Simulation summary

| Crystal | System | Theory | Remark | Stable charge state at the VBM of amorphous InGa₃Zn₂O₈ [e] | q at EF = E_CBM of amorphous InGa₃Zn₂O₈ [e] |
|---|---|---|---|---|---|
| V_O–2F complex near the interface of a-HfO₂ on a-InGa₃Zn₂O₈ | 0.1 Å into the a-HfO₂ from interface 2 | HISS | one site in one model; shallow levels aren't counted; includes a wider rearrangement of the stack | 2 | 0.00 |
| an O vacancy with added N near the interface of amorphous Al2O3 on amorphous InGa3Zn2O8 | 0.4 Å into the amorphous Al2O3 from interface 2 | TASK | one site in one model; shallow levels aren't counted; includes a wider rearrangement of the stack | 4 | -1 |